Computed values

| compound | symmetry | theory | remark | result |
|---|---|---|---|---|
| ordered Mg0.75Cd0.25S | P-4m2 | SG4 | without LO-TO splitting | top optical phonon 390 cm-1 |
| TiPtAl2 | P4/mmm | DFT (r2SCAN) | - | density 8.099 g/cm³; mean distance to the nearest neighbour 2.691 Å; lattice constant a 2.908 Å; lattice constant c 7.201 Å; mean distance from the Pt site to its 8 nearest neighbours 2.647 Å |